Relaxed structures from a DFT study of Mo on Mg's site in MgZnO2 (Pmc21)

They can include metastable forms and reference structures, such as a clean host or a free molecule. Learned potentials proposed many of the starting structures, and made any amorphous part.

A periodic cell (Mg15MoO32Zn16, charge +3, net moment 1 μB), relaxed in HSE06 with forces of up to 0.30 eV/Å left:
64
Lattice="-6.5291 5.614 5.1527 -6.5291 5.614 -5.1527 -6.5291 -5.614 5.1527" pbc="T T T"
Mg -9.786 4.667 -2.577
Mg -6.526 4.614 -2.493
O -8.168 3.749 -1.991
O -4.883 3.748 -1.99
O -9.803 6.534 -1.967
Zn -11.41 3.897 -0.055
Zn -11.296 9.277 -0.051
Mg -9.693 0.909 -0.042
Mg -3.359 0.908 -0.042
Mg -6.526 0.976 0.003
Zn -8.152 3.741 -0.003
Zn -4.901 3.741 -0.003
Mg -13.055 6.576 0.011
Mg -9.798 6.552 0.016
Mo -13.056 0.974 0.128
O -11.47 1.767 0.521
O -8.159 1.877 0.598
O -4.893 1.876 0.598
O -13.055 4.665 0.609
O -9.79 4.677 0.599
O -6.526 4.727 0.588
O -11.424 7.475 0.6
O -13.053 10.417 0.609
Mg -6.526 4.619 2.549
Mg -9.796 -0.946 2.575
Mg -6.526 -0.936 2.553
Zn -8.133 1.863 2.576
Zn -4.919 1.863 2.576
Mg -13.055 4.674 2.592
Mg -9.783 4.658 2.562
Zn -14.67 7.48 2.586
Zn -11.441 7.48 2.586
Zn -14.749 1.899 2.753
Zn -11.36 1.9 2.75
O -13.055 0.94 3.022
O -8.149 -1.873 3.161
O -4.904 -1.873 3.161
O -9.778 0.921 3.186
O -6.526 0.913 3.197
O -14.693 3.761 3.158
O -11.417 3.761 3.158
O -8.149 3.762 3.168
O -4.902 3.761 3.168
O -16.333 6.53 3.163
O -13.055 6.537 3.185
O -9.777 6.53 3.163
Zn -8.172 -1.716 5.097
Mg -13.055 0.95 5.091
Zn -8.286 3.663 5.101
Mg -9.784 0.938 5.169
Zn -14.664 3.769 5.156
Zn -11.447 3.768 5.157
O -8.111 -3.846 5.67
O -14.669 1.857 5.711
O -11.441 1.857 5.712
O -13.055 4.711 5.745
O -9.792 -0.937 5.751
O -8.158 1.861 5.753
O -16.317 4.692 5.756
O -9.793 4.692 5.756
Mg -9.798 -0.956 7.714
Zn -14.803 1.933 7.654
Zn -11.309 1.932 7.655
O -13.055 0.921 8.571

A periodic cell (Mg15MoO32Zn16, charge +2, net moment 2 μB), relaxed in HSE06 with forces of up to 0.15 eV/Å left:
64
Lattice="-6.5291 5.614 5.1527 -6.5291 5.614 -5.1527 -6.5291 -5.614 5.1527" pbc="T T T"
Mg -6.526 4.572 -2.521
O -8.173 3.744 -1.98
O -4.879 3.744 -1.98
O -9.806 6.529 -1.962
Zn -11.413 3.848 -0.054
Zn -11.325 9.289 -0.055
Mg -9.72 0.939 -0.041
Mg -3.332 0.938 -0.041
Mg -6.526 0.973 -0.007
Zn -8.154 3.749 0.011
Zn -4.899 3.749 0.01
Mg -13.055 6.57 0.012
Mg -9.785 6.561 0.02
Mo -13.056 0.942 0.265
O -11.41 1.865 0.568
O -8.154 1.875 0.595
O -4.897 1.875 0.595
O -13.055 4.675 0.608
O -9.793 4.687 0.602
O -6.526 4.747 0.579
O -11.42 7.472 0.596
O -13.055 10.292 0.595
Mg -9.791 -0.955 2.574
Mg -3.262 -0.956 2.574
Mg -6.526 -0.94 2.555
Zn -8.133 1.864 2.576
Zn -4.919 1.864 2.576
Mg -13.055 4.667 2.59
Mg -9.786 4.664 2.568
Mg -6.526 4.671 2.565
Zn -14.689 7.477 2.582
Zn -11.421 7.477 2.582
Zn -14.776 1.914 2.665
Zn -11.335 1.914 2.665
O -13.055 0.92 2.918
O -8.149 -1.871 3.145
O -4.904 -1.871 3.145
O -9.775 0.915 3.191
O -6.526 0.912 3.196
O -14.694 3.763 3.174
O -11.416 3.763 3.175
O -8.149 3.761 3.151
O -4.903 3.761 3.151
O -16.341 6.535 3.158
O -13.055 6.539 3.173
O -9.769 6.535 3.158
Mg -13.055 0.964 5.036
Zn -8.168 -1.765 5.098
Zn -8.257 3.675 5.098
Mg -9.796 0.948 5.173
Zn -14.674 3.758 5.172
Zn -11.437 3.758 5.173
O -8.171 -3.748 5.72
O -14.655 1.852 5.723
O -11.455 1.852 5.723
O -8.161 1.859 5.748
O -13.055 4.714 5.744
O -9.788 -0.927 5.754
O -16.329 4.707 5.751
O -9.782 4.707 5.752
Mg -9.795 -0.95 7.72
Zn -14.696 1.88 7.709
Zn -11.414 1.88 7.709
O -13.055 0.92 8.564

A periodic cell (Mg15MoO32Zn16, charge +1, net moment 3 μB), relaxed in HSE06 with forces of up to 0.16 eV/Å left:
64
Lattice="-6.5291 5.614 5.1527 -6.5291 5.614 -5.1527 -6.5291 -5.614 5.1527" pbc="T T T"
Mg -6.526 4.559 -2.51
O -8.177 3.737 -1.976
O -4.875 3.737 -1.977
O -9.809 6.528 -1.963
Zn -11.416 3.843 -0.055
Zn -11.328 9.295 -0.054
Mg -9.733 0.946 -0.043
Mg -3.319 0.946 -0.043
Mg -6.526 0.977 -0.014
Zn -8.156 3.752 0.015
Zn -4.896 3.752 0.015
Mg -13.055 6.574 0.007
Mg -9.782 6.562 0.018
Mo -13.058 0.918 0.298
O -11.426 1.864 0.566
O -8.157 1.873 0.589
O -4.895 1.873 0.589
O -13.055 4.685 0.605
O -9.795 4.691 0.601
O -6.526 4.744 0.586
O -11.418 7.472 0.589
O -13.054 10.271 0.612
Mg -9.792 -0.956 2.573
Mg -3.26 -0.956 2.573
Mg -6.526 -0.942 2.55
Zn -8.135 1.864 2.572
Zn -4.918 1.864 2.571
Mg -13.055 4.665 2.585
Mg -9.783 4.666 2.564
Mg -6.526 4.677 2.574
Zn -14.692 7.473 2.577
Zn -11.419 7.473 2.577
Zn -14.773 1.915 2.664
Zn -11.337 1.915 2.664
O -13.055 0.908 2.929
O -8.15 -1.866 3.141
O -4.902 -1.866 3.142
O -8.151 3.758 3.149
O -4.901 3.758 3.149
O -9.773 0.914 3.19
O -6.526 0.91 3.191
O -14.696 3.769 3.172
O -11.414 3.769 3.173
O -16.339 6.533 3.158
O -13.055 6.537 3.169
O -9.772 6.534 3.158
Mg -13.055 0.963 5.045
Zn -8.166 -1.77 5.097
Zn -8.252 3.681 5.099
Mg -9.799 0.949 5.171
Zn -14.675 3.763 5.171
Zn -11.435 3.762 5.171
O -8.157 -3.747 5.718
O -14.658 1.858 5.719
O -11.452 1.858 5.72
O -8.163 1.859 5.742
O -13.055 4.724 5.741
O -9.786 -0.922 5.753
O -16.33 4.715 5.752
O -9.78 4.715 5.752
Mg -9.798 -0.948 7.716
Zn -14.685 1.875 7.713
Zn -11.426 1.875 7.713
O -13.055 0.916 8.575

A periodic cell (Mg15MoO32Zn16), relaxed in HSE06 with forces of up to 0.14 eV/Å left:
64
Lattice="-6.5291 5.614 5.1527 -6.5291 5.614 -5.1527 -6.5291 -5.614 5.1527" pbc="T T T"
Mg -9.771 4.655 -2.589
Mg -6.517 4.651 -2.634
O -4.902 3.748 -1.987
O -8.14 3.754 -1.997
O -9.825 6.506 -1.929
Zn -11.413 3.811 -0.058
Zn -11.352 9.297 -0.058
Mg -6.527 0.95 -0.023
Mg -9.77 0.952 -0.028
Mg -3.286 0.953 -0.017
Zn -8.147 3.744 -0.003
Zn -4.909 3.743 0.004
Mg -13.056 6.575 0.004
Mg -9.775 6.556 0.042
Mo -13.114 0.915 0.353
O -13.057 10.124 0.511
O -11.361 1.949 0.565
O -8.151 1.855 0.568
O -4.904 1.855 0.577
O -13.056 4.697 0.6
O -9.78 4.69 0.602
O -6.526 4.705 0.614
O -11.411 7.454 0.599
Mg -9.801 -0.97 2.57
Mg -6.526 -0.959 2.568
Zn -8.161 1.838 2.552
Zn -4.906 1.834 2.563
Zn -11.396 1.866 2.574
Mg -9.797 4.65 2.567
Mg -6.518 4.63 2.604
Mg -13.051 4.653 2.577
Zn -14.678 7.485 2.57
Zn -11.409 7.482 2.583
Zn -14.77 1.909 2.702
O -4.887 -1.862 3.122
O -13.087 0.943 3.112
O -8.175 3.719 3.116
O -4.865 3.716 3.126
O -8.155 -1.885 3.151
O -9.789 0.9 3.179
O -6.535 0.905 3.183
O -11.424 3.743 3.173
O -14.691 3.79 3.207
O -16.304 6.531 3.165
O -13.043 6.528 3.161
O -9.77 6.527 3.174
Zn -8.164 -1.812 5.121
Mg -13.052 0.945 5.123
Zn -8.229 3.683 5.085
Mg -9.81 0.946 5.154
Zn -14.677 3.747 5.192
Zn -11.432 3.736 5.165
O -9.8 -0.921 5.742
O -8.177 1.836 5.736
O -11.438 1.854 5.747
O -9.787 4.701 5.741
O -14.663 1.854 5.77
O -16.325 4.699 5.75
O -13.05 4.705 5.756
O -8.259 -3.664 5.857
Mg -9.786 -0.948 7.713
Zn -14.614 1.817 7.786
Zn -11.433 1.846 7.759
O -13 0.855 8.439

A periodic cell (Mg15MoO32Zn16, net moment 4 μB), relaxed in HSE06 with forces of up to 0.27 eV/Å left:
64
Lattice="-6.5291 5.614 5.1527 -6.5291 5.614 -5.1527 -6.5291 -5.614 5.1527" pbc="T T T"
Mg -6.526 4.633 -2.461
O -8.179 3.731 -1.969
O -4.872 3.732 -1.968
O -9.767 6.534 -1.994
Mg -9.817 0.97 -0.01
Mg -6.528 0.964 -0.018
Mg -3.237 0.969 -0.009
Zn -8.171 3.728 0.013
Zn -4.88 3.728 0.014
Zn -11.443 3.823 -0.028
Mg -9.757 6.552 -0.014
Zn -11.318 9.273 -0.049
Mo -13.056 0.673 0.26
O -8.173 1.846 0.581
O -4.881 1.845 0.581
O -11.461 1.955 0.577
O -13.057 4.745 0.602
O -9.784 4.696 0.6
O -6.526 4.659 0.598
O -11.385 7.431 0.581
O -13.054 9.963 0.651
Mg -9.8 -0.957 2.564
Mg -3.251 -0.956 2.566
Mg -6.526 -0.936 2.558
Zn -8.173 1.845 2.559
Zn -4.881 1.846 2.559
Zn -14.649 1.873 2.613
Zn -11.467 1.87 2.612
Mg -6.525 4.625 2.569
Mg -13.056 4.676 2.57
Mg -9.797 4.667 2.568
Zn -14.697 7.476 2.568
Zn -11.412 7.476 2.569
O -8.154 -1.837 3.149
O -4.896 -1.837 3.149
O -8.175 3.729 3.14
O -4.875 3.729 3.142
O -9.817 0.919 3.157
O -6.527 0.934 3.172
O -14.682 3.76 3.166
O -11.429 3.759 3.162
O -16.326 6.534 3.182
O -13.055 6.547 3.167
O -9.784 6.534 3.184
O -13.061 0.917 3.306
Zn -8.141 -1.795 5.126
Mg -9.825 0.938 5.137
Mg -6.525 0.99 5.148
Zn -8.261 3.658 5.102
Zn -11.435 3.759 5.149
Zn -14.673 3.758 5.154
Mg -13.055 0.956 5.267
O -8.12 -3.664 5.729
O -8.196 1.817 5.732
O -16.321 4.71 5.744
O -13.054 4.713 5.744
O -9.787 4.709 5.745
O -9.797 -0.918 5.753
O -14.701 1.889 5.754
O -11.41 1.89 5.751
Mg -9.783 -0.948 7.72
Zn -11.425 1.882 7.743
Zn -14.68 1.879 7.75
O -13.051 0.899 8.214

A periodic cell (Mg15MoO32Zn16, net moment 2 μB), relaxed in HSE06 with forces of up to 0.17 eV/Å left:
64
Lattice="-6.5291 5.614 5.1527 -6.5291 5.614 -5.1527 -6.5291 -5.614 5.1527" pbc="T T T"
Mg -6.526 4.557 -2.494
O -8.18 3.731 -1.978
O -4.872 3.73 -1.978
O -9.811 6.525 -1.964
Zn -11.419 3.844 -0.055
Zn -11.33 9.301 -0.052
Mg -9.738 0.948 -0.041
Mg -3.315 0.948 -0.041
Mg -6.526 0.979 -0.016
Zn -8.158 3.757 0.015
Zn -4.894 3.757 0.015
Mg -13.055 6.577 0.002
Mg -9.782 6.563 0.015
Mo -13.056 0.905 0.305
O -11.433 1.866 0.559
O -8.159 1.874 0.584
O -4.894 1.875 0.585
O -13.055 4.697 0.607
O -9.795 4.696 0.603
O -6.526 4.744 0.588
O -11.418 7.472 0.584
O -13.053 10.262 0.629
Mg -6.526 -0.944 2.548
Mg -9.792 -0.956 2.572
Mg -3.26 -0.956 2.572
Zn -8.137 1.862 2.569
Zn -4.917 1.862 2.57
Mg -13.055 4.667 2.583
Mg -9.782 4.668 2.564
Mg -6.526 4.677 2.572
Zn -14.696 7.468 2.573
Zn -11.415 7.468 2.572
Zn -14.766 1.911 2.666
Zn -11.346 1.911 2.664
O -13.056 0.899 2.953
O -8.15 -1.865 3.14
O -4.902 -1.865 3.14
O -8.15 3.756 3.146
O -4.902 3.756 3.146
O -9.771 0.911 3.188
O -6.527 0.908 3.188
O -14.698 3.773 3.167
O -11.413 3.772 3.167
O -16.34 6.531 3.162
O -13.055 6.537 3.169
O -9.77 6.532 3.161
Zn -8.162 -1.768 5.098
Mg -13.055 0.965 5.051
Zn -8.248 3.688 5.101
Mg -9.8 0.951 5.167
Zn -14.674 3.764 5.168
Zn -11.435 3.764 5.168
O -8.151 -3.745 5.713
O -14.661 1.861 5.717
O -11.45 1.861 5.717
O -8.163 1.859 5.737
O -13.055 4.73 5.74
O -9.786 -0.917 5.754
O -16.329 4.72 5.753
O -9.78 4.72 5.753
Mg -9.799 -0.946 7.716
Zn -14.676 1.87 7.714
Zn -11.434 1.87 7.715
O -13.055 0.905 8.584

A periodic cell (Mg15MoO32Zn16, charge +4), relaxed in DD-RSH-CAM with forces of up to 0.56 eV/Å left:
64
Lattice="-6.5291 5.614 5.1527 -6.5291 5.614 -5.1527 -6.5291 -5.614 5.1527" pbc="T T T"
Mg -9.773 4.693 -2.582
Mg -6.526 4.637 -2.389
O -8.175 3.751 -2.004
O -4.877 3.751 -2.003
O -9.789 6.539 -1.965
Zn -11.423 3.957 -0.07
Zn -11.187 9.209 -0.078
Mo -13.052 0.913 0.009
Mg -9.681 0.901 -0.043
Mg -3.373 0.902 -0.042
Mg -6.528 0.98 0.006
Zn -8.169 3.728 -0.015
Zn -4.882 3.728 -0.014
Mg -9.793 6.522 0.004
Mg -13.054 6.595 0
O -11.591 1.738 0.502
O -8.168 1.87 0.596
O -4.887 1.87 0.596
O -13.056 4.7 0.605
O -9.79 4.67 0.601
O -6.526 4.701 0.572
O -11.407 7.449 0.602
O -13.055 10.508 0.621
Mg -6.526 -0.918 2.547
Mg -6.525 4.489 2.493
Mg -9.809 -0.921 2.571
Zn -8.148 1.843 2.57
Zn -4.904 1.843 2.569
Mg -13.056 4.691 2.582
Mg -9.79 4.663 2.554
Zn -14.651 7.478 2.59
Zn -11.459 7.478 2.59
Zn -14.711 1.901 2.86
Zn -11.4 1.901 2.857
O -13.056 0.93 3.147
O -4.897 -1.851 3.155
O -8.155 -1.85 3.155
O -9.792 0.926 3.187
O -6.526 0.923 3.196
O -14.688 3.777 3.157
O -11.422 3.777 3.156
O -8.164 3.753 3.171
O -4.888 3.752 3.171
O -16.327 6.53 3.178
O -13.055 6.538 3.196
O -9.783 6.529 3.179
Zn -8.159 -1.655 5.081
Zn -8.392 3.595 5.075
Zn -14.645 3.798 5.149
Zn -11.465 3.797 5.148
Mg -13.054 0.944 5.165
Mg -9.79 0.911 5.157
O -7.991 -3.876 5.652
O -14.689 1.87 5.696
O -11.423 1.871 5.698
O -9.792 -0.941 5.753
O -8.173 1.834 5.754
O -16.314 4.704 5.76
O -13.055 4.728 5.756
O -9.796 4.703 5.759
Zn -14.936 2.009 7.6
Zn -11.176 2.008 7.601
Mg -9.791 -0.951 7.706
O -13.052 0.817 8.585

A periodic cell (Mg15MoO32Zn16, charge +3, net moment 1 μB), relaxed in DD-RSH-CAM with forces of up to 0.36 eV/Å left:
64
Lattice="-6.5291 5.614 5.1527 -6.5291 5.614 -5.1527 -6.5291 -5.614 5.1527" pbc="T T T"
Mg -9.783 4.677 -2.581
Mg -6.526 4.628 -2.477
O -8.168 3.756 -1.995
O -4.884 3.756 -1.995
O -9.799 6.535 -1.963
Zn -11.411 3.903 -0.057
Mg -9.69 0.899 -0.045
Mg -3.362 0.899 -0.045
Mg -6.526 0.968 0.002
Zn -8.156 3.737 -0.003
Zn -4.897 3.737 -0.003
Mg -9.796 6.545 0.012
Mg -13.055 6.577 0.003
Zn -11.294 9.274 -0.048
Mo -13.056 0.974 0.079
O -11.487 1.744 0.511
O -8.161 1.866 0.593
O -4.891 1.866 0.593
O -13.055 4.675 0.606
O -9.79 4.679 0.602
O -6.526 4.718 0.595
O -11.422 7.466 0.595
O -13.054 10.442 0.62
Mg -6.526 4.602 2.545
Mg -9.799 -0.937 2.572
Mg -6.526 -0.927 2.552
Zn -8.139 1.862 2.574
Zn -4.912 1.862 2.574
Mg -13.055 4.682 2.586
Mg -9.785 4.663 2.56
Zn -14.666 7.482 2.585
Zn -11.445 7.482 2.585
Zn -14.733 1.895 2.768
Zn -11.377 1.895 2.766
O -13.055 0.934 3.073
O -8.152 -1.861 3.158
O -4.9 -1.861 3.158
O -9.781 0.921 3.189
O -6.526 0.917 3.196
O -14.691 3.766 3.155
O -11.419 3.766 3.155
O -8.153 3.766 3.169
O -4.899 3.766 3.169
O -16.328 6.531 3.167
O -13.055 6.536 3.188
O -9.783 6.531 3.166
Zn -8.17 -1.71 5.095
Mg -13.055 0.942 5.121
Zn -8.289 3.66 5.105
Mg -9.785 0.932 5.165
Zn -14.661 3.769 5.155
Zn -11.449 3.768 5.156
O -8.094 -3.868 5.661
O -14.674 1.854 5.711
O -11.436 1.854 5.712
O -8.16 1.853 5.748
O -13.055 4.711 5.75
O -9.792 -0.934 5.755
O -16.317 4.692 5.757
O -9.794 4.692 5.757
Mg -9.796 -0.951 7.713
Zn -14.817 1.943 7.655
Zn -11.295 1.942 7.656
O -13.055 0.916 8.552

A periodic cell (Mg15MoO32Zn16, charge +2, net moment 2 μB), relaxed in DD-RSH-CAM with forces of up to 0.21 eV/Å left:
64
Lattice="-6.5291 5.614 5.1527 -6.5291 5.614 -5.1527 -6.5291 -5.614 5.1527" pbc="T T T"
Mg -9.786 4.667 -2.578
Mg -6.526 4.585 -2.517
O -8.168 3.749 -1.985
O -4.884 3.749 -1.986
O -9.802 6.532 -1.959
Zn -11.41 3.85 -0.05
Zn -11.328 9.29 -0.051
Mg -9.718 0.929 -0.037
Mg -3.334 0.929 -0.038
Mg -6.526 0.962 -0.007
Zn -8.157 3.746 0.01
Zn -4.896 3.746 0.009
Mg -13.055 6.566 0.009
Mg -9.786 6.555 0.017
Mo -13.056 0.94 0.231
O -11.42 1.854 0.566
O -8.154 1.867 0.589
O -4.897 1.867 0.589
O -13.055 4.677 0.609
O -9.791 4.691 0.608
O -6.526 4.738 0.584
O -11.419 7.466 0.59
O -13.055 10.308 0.603
Mg -9.795 -0.947 2.574
Mg -6.526 -0.933 2.559
Zn -8.135 1.861 2.574
Zn -4.917 1.861 2.574
Mg -13.055 4.672 2.588
Mg -9.786 4.673 2.569
Mg -6.526 4.661 2.564
Zn -14.687 7.477 2.581
Zn -11.423 7.476 2.581
Zn -14.769 1.914 2.665
Zn -11.341 1.914 2.665
O -13.056 0.922 2.929
O -8.152 -1.862 3.144
O -4.9 -1.862 3.144
O -9.779 0.918 3.194
O -6.526 0.913 3.198
O -14.696 3.768 3.169
O -11.415 3.767 3.17
O -8.152 3.762 3.15
O -4.9 3.763 3.15
O -16.338 6.536 3.168
O -13.055 6.537 3.177
O -9.772 6.536 3.168
Zn -8.171 -1.763 5.102
Mg -13.055 0.954 5.056
Zn -8.253 3.676 5.102
Mg -9.795 0.942 5.17
Zn -14.672 3.761 5.17
Zn -11.438 3.761 5.171
O -8.162 -3.759 5.717
O -14.659 1.85 5.717
O -11.451 1.85 5.717
O -8.162 1.853 5.743
O -9.79 -0.923 5.76
O -16.329 4.705 5.755
O -13.055 4.712 5.753
O -9.782 4.705 5.756
Mg -9.795 -0.941 7.721
Zn -14.706 1.887 7.707
Zn -11.404 1.887 7.708
O -13.055 0.916 8.547

A periodic cell (Mg15MoO32Zn16), relaxed in DD-RSH-CAM with forces of up to 0.12 eV/Å left:
64
Lattice="-6.5291 5.614 5.1527 -6.5291 5.614 -5.1527 -6.5291 -5.614 5.1527" pbc="T T T"
Mg -6.526 4.631 -2.595
Mg -9.778 4.662 -2.585
O -8.16 3.747 -1.984
O -4.892 3.746 -1.983
O -9.81 6.516 -1.948
Mg -9.744 0.942 -0.023
Mg -6.524 0.938 -0.02
Mg -3.304 0.941 -0.019
Zn -8.148 3.74 0.011
Zn -4.909 3.739 0.012
Zn -11.396 3.79 -0.037
Mg -13.057 6.549 0.003
Mg -9.777 6.551 0.016
Zn -11.383 9.297 -0.034
Mo -13.067 0.933 0.329
O -8.134 1.846 0.575
O -4.914 1.847 0.578
O -11.285 1.942 0.609
O -13.056 4.674 0.596
O -9.773 4.7 0.61
O -6.527 4.706 0.612
O -11.413 7.433 0.589
O -13.058 10.103 0.599
Mg -9.802 -0.956 2.57
Mg -6.526 -0.953 2.573
Zn -4.902 1.849 2.568
Zn -14.742 1.896 2.632
Zn -11.38 1.886 2.594
Zn -8.153 1.851 2.563
Mg -13.055 4.656 2.569
Mg -9.789 4.662 2.572
Mg -6.524 4.667 2.603
Zn -14.687 7.48 2.569
Zn -11.418 7.478 2.574
O -8.161 -1.864 3.144
O -4.889 -1.855 3.136
O -13.061 0.925 3.096
O -8.168 3.737 3.137
O -4.882 3.736 3.142
O -9.779 0.903 3.19
O -6.529 0.907 3.189
O -14.691 3.779 3.182
O -11.423 3.768 3.176
O -16.315 6.529 3.173
O -13.052 6.525 3.167
O -9.782 6.531 3.175
Zn -8.184 -1.831 5.126
Mg -13.053 0.941 5.116
Zn -8.202 3.682 5.114
Mg -9.806 0.938 5.158
Zn -14.683 3.744 5.172
Zn -11.43 3.739 5.167
O -8.172 1.819 5.735
O -14.672 1.852 5.728
O -11.434 1.851 5.729
O -9.785 4.693 5.749
O -8.301 -3.676 5.805
O -9.811 -0.916 5.756
O -16.328 4.693 5.752
O -13.056 4.698 5.762
Mg -9.794 -0.947 7.72
Zn -14.651 1.845 7.75
Zn -11.438 1.852 7.749
O -13.041 0.904 8.355

A periodic cell (Mg15MoO32Zn16, net moment 4 μB), relaxed in DD-RSH-CAM:
64
Lattice="-6.5291 5.614 5.1527 -6.5291 5.614 -5.1527 -6.5291 -5.614 5.1527" pbc="T T T"
Mg -6.527 4.67 -2.497
O -8.168 3.741 -1.988
O -4.886 3.741 -1.989
O -9.803 6.518 -1.962
Mg -9.711 0.913 -0.032
Mg -6.527 0.926 -0.016
Mg -3.34 0.913 -0.03
Zn -8.156 3.724 0.004
Zn -4.897 3.723 0.004
Zn -11.366 3.786 -0.019
Mg -9.793 6.561 -0.002
Zn -11.414 9.34 -0.004
Mo -13.043 1.037 0.223
O -8.123 1.84 0.586
O -4.929 1.84 0.585
O -11.205 1.917 0.611
O -13.056 4.644 0.589
O -9.763 4.709 0.613
O -6.526 4.657 0.596
O -11.433 7.452 0.576
O -13.059 10.238 0.675
Mg -9.795 -0.953 2.568
Mg -6.527 -0.97 2.573
Mg -3.257 -0.951 2.568
Zn -8.151 1.85 2.574
Zn -14.692 1.851 2.635
Zn -11.418 1.852 2.634
Zn -4.902 1.85 2.573
Mg -13.056 4.645 2.566
Mg -9.782 4.656 2.574
Mg -6.527 4.657 2.561
Zn -14.675 7.477 2.561
Zn -11.434 7.477 2.562
O -8.169 -1.862 3.16
O -4.883 -1.861 3.158
O -9.78 0.903 3.19
O -6.526 0.893 3.184
O -8.153 3.742 3.163
O -4.901 3.742 3.164
O -14.692 3.753 3.152
O -11.42 3.754 3.152
O -16.299 6.522 3.164
O -13.055 6.512 3.166
O -9.812 6.522 3.165
O -13.055 0.916 3.285
Zn -8.216 -1.833 5.136
Mg -6.527 0.921 5.145
Zn -14.684 3.738 5.143
Zn -11.427 3.738 5.143
Zn -8.17 3.724 5.148
Mg -9.788 0.945 5.15
Mg -13.056 0.946 5.257
O -8.149 1.837 5.728
O -14.718 1.872 5.723
O -11.392 1.871 5.722
O -8.366 -3.708 5.763
O -9.819 -0.908 5.766
O -16.32 4.68 5.754
O -13.056 4.682 5.756
O -9.792 4.68 5.753
Mg -9.8 -0.959 7.727
Zn -14.714 1.867 7.712
Zn -11.396 1.867 7.711
O -13.054 0.935 8.134

A periodic cell (Mg15MoO32Zn16, charge +1, net moment 3 μB), relaxed in DD-RSH-CAM with forces of up to 0.12 eV/Å left:
64
Lattice="-6.5291 5.614 5.1527 -6.5291 5.614 -5.1527 -6.5291 -5.614 5.1527" pbc="T T T"
Mg -9.785 4.668 -2.58
Mg -6.526 4.582 -2.505
O -8.17 3.744 -1.986
O -4.882 3.744 -1.986
O -9.803 6.532 -1.962
Zn -11.413 3.848 -0.051
Zn -11.328 9.291 -0.051
Mg -9.723 0.93 -0.039
Mg -3.33 0.931 -0.039
Mg -6.526 0.963 -0.012
Zn -8.158 3.749 0.01
Zn -4.894 3.749 0.01
Mg -13.055 6.568 0.003
Mg -9.785 6.556 0.013
Mo -13.056 0.919 0.259
O -11.427 1.853 0.56
O -8.156 1.866 0.584
O -4.897 1.867 0.584
O -13.055 4.687 0.605
O -9.791 4.694 0.607
O -6.526 4.732 0.59
O -11.418 7.465 0.584
O -13.054 10.288 0.616
Mg -9.796 -0.946 2.573
Mg -6.526 -0.933 2.557
Zn -8.138 1.86 2.571
Zn -4.914 1.86 2.571
Mg -13.055 4.675 2.582
Mg -9.784 4.676 2.567
Mg -6.526 4.666 2.57
Zn -14.689 7.474 2.576
Zn -11.421 7.473 2.576
Zn -14.762 1.914 2.669
Zn -11.349 1.914 2.668
O -13.055 0.916 2.949
O -8.154 -1.857 3.142
O -4.899 -1.857 3.142
O -8.153 3.759 3.148
O -4.899 3.759 3.148
O -9.778 0.918 3.191
O -6.526 0.915 3.193
O -14.697 3.774 3.165
O -11.414 3.774 3.165
O -16.334 6.536 3.169
O -13.055 6.538 3.175
O -9.776 6.536 3.169
Zn -8.169 -1.765 5.101
Mg -13.055 0.953 5.077
Zn -8.252 3.678 5.102
Mg -9.797 0.942 5.165
Zn -14.671 3.763 5.167
Zn -11.439 3.763 5.167
O -8.155 -3.759 5.713
O -14.665 1.855 5.715
O -11.446 1.855 5.715
O -8.163 1.851 5.737
O -9.79 -0.92 5.759
O -16.329 4.708 5.755
O -13.055 4.719 5.752
O -9.781 4.708 5.755
Mg -9.797 -0.938 7.719
Zn -14.698 1.882 7.713
Zn -11.412 1.882 7.713
O -13.055 0.913 8.556

A periodic cell (Mg15MoO32Zn16, net moment 2 μB), relaxed in DD-RSH-CAM with forces of up to 0.11 eV/Å left:
64
Lattice="-6.5291 5.614 5.1527 -6.5291 5.614 -5.1527 -6.5291 -5.614 5.1527" pbc="T T T"
Mg -9.785 4.668 -2.58
Mg -6.526 4.583 -2.495
O -8.172 3.74 -1.988
O -4.88 3.74 -1.988
O -9.807 6.53 -1.962
Zn -11.33 9.296 -0.05
Mg -9.725 0.93 -0.039
Mg -3.328 0.93 -0.039
Mg -6.526 0.964 -0.014
Zn -11.416 3.849 -0.05
Zn -8.16 3.752 0.01
Zn -4.892 3.753 0.01
Mg -13.055 6.569 0
Mg -9.785 6.555 0.011
Mo -13.057 0.912 0.264
O -11.429 1.853 0.556
O -8.156 1.868 0.581
O -4.896 1.868 0.581
O -13.055 4.696 0.607
O -9.791 4.696 0.608
O -6.526 4.731 0.592
O -11.419 7.466 0.58
O -13.054 10.284 0.626
Mg -9.795 -0.946 2.573
Mg -6.526 -0.934 2.555
Zn -8.14 1.858 2.569
Zn -4.913 1.858 2.569
Mg -13.055 4.676 2.581
Mg -9.783 4.677 2.567
Mg -6.526 4.668 2.569
Zn -14.691 7.47 2.573
Zn -11.42 7.47 2.573
Zn -14.757 1.911 2.672
Zn -11.354 1.911 2.672
O -13.056 0.91 2.97
O -8.153 -1.856 3.14
O -4.898 -1.856 3.141
O -8.153 3.758 3.144
O -4.899 3.758 3.144
O -9.775 0.915 3.19
O -6.526 0.913 3.191
O -14.697 3.777 3.162
O -11.413 3.777 3.161
O -16.334 6.534 3.171
O -13.056 6.537 3.176
O -9.777 6.534 3.171
Zn -8.165 -1.765 5.103
Mg -13.055 0.953 5.079
Zn -8.25 3.683 5.102
Mg -9.797 0.942 5.163
Zn -14.671 3.764 5.165
Zn -11.439 3.764 5.165
O -8.154 -3.759 5.709
O -14.667 1.856 5.711
O -11.443 1.856 5.711
O -8.162 1.852 5.733
O -9.79 -0.917 5.761
O -16.327 4.711 5.758
O -13.055 4.725 5.752
O -9.782 4.711 5.758
Mg -9.798 -0.936 7.719
Zn -14.693 1.878 7.713
Zn -11.418 1.878 7.713
O -13.055 0.905 8.564
